According to transition-state theory on rev-vdW-DF2//r2SCAN+rVV10, the reaction MoCl5 → MoCl4* + Cl* at a full inhibitor layer of butanoic acid (bound by nPrCOOH → C4H7O2* + ½ H2; 5.6 per nm²) on bare TiN(100) (1.78 nm² cell, gas at 10 Pa) (remark: not checked against measurements; a product has no bond to the surface, and might desorb; an unconfirmed saddle; each molecule is taken to wait as the bound ion; with estimated vibrations) has a common logarithm of the rate coefficient for the reverse process (per second) at 400 °C of 10.5. According to transition-state theory on rev-vdW-DF2//r2SCAN+rVV10, the reaction C3H7O* + H2 → iPrOH + H* at a full inhibitor layer of isopropanol (bound by iPrOH → C3H7O* + ½ H2; 4.0 per nm²) on bare W(110) surface (supercell area 1.48 nm², p_gas = 10 Pa) (remark: r2SCAN+rVV10 missed its lab check on layers' densities and losses; a barrierless path may exist; a higher saddle may lie on the way) has a common logarithm of the rate coefficient for the reverse process (per second) at 250 °C of 12.7 and a base-10 logarithm of the reactive sticking coefficient, 250 °C of -6.2. At the transition-state theory on ωB97M-V//r2SCAN+rVV10 level, the reaction [C4H9S]* + HfCpCl3 → Cl* + [C4H9S]Hf(C5H5)Cl2 (HfCpCl3 = trichloro(cyclopentadienyl)hafnium) at a full inhibitor layer of butanethiol (bound by BuSH + OH* → C4H9S* + H2O; 3.3 per nm²) on amorphous HfO2 with 6.7 OH per nm² (1.19 nm² cell, gas at 10 Pa) (remark: not checked against measurements; from a constrained structure, not a true saddle; in the adsorbed product the ligand only bridges to the surface; one patch of a glass that a learned potential made; the constraint may raise the top; the products lie above the transition state; with estimated vibrations) shows a common logarithm of the rate coefficient for the reverse process (per second) at 250 °C of 9.2. According to transition-state theory on r2SCAN+rVV10, the reaction Ru(EtCp)2 → C14H17Ru* + H* (by C-H scission; Ru(EtCp)2 = bis(ethylcyclopentadienyl)ruthenium) at a full inhibitor layer of butylsilane (bound by SiH3(nBu) → SiC4H11* + ½ H2; 6.1 per nm²), less one molecule per cell, on bare Cu(111) surface (supercell area 1.48 nm², p_gas = 10 Pa) (remark: not checked against measurements; a product has no bond to the surface, and might desorb; an unconfirmed saddle; with estimated vibrations) has a common logarithm of the rate coefficient for the reverse process (per second) at 250 °C of 4.9. At the transition-state theory on rev-vdW-DF2//r2SCAN+rVV10 level, the reaction Hf(MeCp)2Me2 → C14H19Hf* + H* (by C-H scission; Hf(MeCp)2Me2 = dimethylbis(methylcyclopentadienyl)hafnium) on bare Ru(0001) surface (supercell area 1.57 nm², p_gas = 10 Pa) (remark: this method missed its lab check on sticking probabilities; a higher saddle may lie on the way; a lower path may exist; with estimated vibrations) shows a common logarithm of the rate coefficient for the reverse process (per second) at 250 °C of 8.1 and a base-10 logarithm of the reactive sticking coefficient, 250 °C of 0.0. At the transition-state theory on r2SCAN+rVV10 level, the reaction [C6H12BO2]* + MoO2Cl2 → Cl* + [C6H12BO2]MoO2Cl* at a full inhibitor layer of pinacolborane (bound by HBpin → BC6H12O2* + ½ H2; 2.6 per nm²) on bare Mo(110) surface (supercell area 1.54 nm², p_gas = 10 Pa) (remark: not checked against measurements; from a constrained structure, not a true saddle; the top may be a constrained point on the way into the layer; with estimated vibrations) shows a common logarithm of the rate coefficient for the reverse process (per second) at 400 °C of -17.5 and a base-10 logarithm of the reactive sticking coefficient, 400 °C of -5.7. At the transition-state theory on ωB97M-V//r2SCAN+rVV10 level, the reaction O-H* + MoO2(acac)2 → O-MoO2(acac)* + Hacac (MoO2(acac)2 = bis(acetylacetonato)dioxomolybdenum) at a full inhibitor layer of bis(dimethylamino)dimethylsilane (bound by SiMe2(NMe2)2 + H* → SiC4H12N* + C2H7N; 1.8 per nm²) on a-Al2O3 with a surface OH coverage of 7.2 per nm² (supercell area 1.11 nm², p_gas = 10 Pa) (remark: not checked against measurements; a higher saddle may lie on the way; an unconfirmed saddle; one patch of a glass that a learned potential made; the slab has a lower form; with estimated vibrations) shows a common logarithm of the rate coefficient for the reverse process (per second) at 250 °C of -0.2 and a base-10 logarithm of the reactive sticking coefficient, 250 °C of -8.8. According to transition-state theory on r2SCAN+rVV10, the reaction MoOCl4 → MoOCl3* + Cl* on bare cubic TaN(100), distorted (supercell area 1.54 nm², p_gas = 10 Pa) (remark: this method missed its lab check on sticking probabilities; a structure isn't fully relaxed; other bonds change too; the ideal slab's distortion is peculiar to this cell) has a common logarithm of the rate coefficient for the reverse process (per second) at 250 °C of 3.3 and a base-10 logarithm of the reactive sticking coefficient, 250 °C of 0.0.